At the r2SCAN+rVV10 shifted to the HSE06 gap level, monoclinic MnBiSe₂I (C2/m) shows a refractive index n (λ → ∞) of 3.09, a clamped-ion dielectric permittivity ε(∞) of 9.53, a n at 589 nm of 3.58, a birefringence in the long-wavelength limit of 0.261, a birefringence at 589 nm of 0.440 and a direct absorption edge (α = 1 μm⁻¹) of 2.43 eV.

At the r2SCAN+U level, tetragonal Cr₂CdYO₈ (I4̄m2) shows a cell volume per atom of 13 Å³ per atom.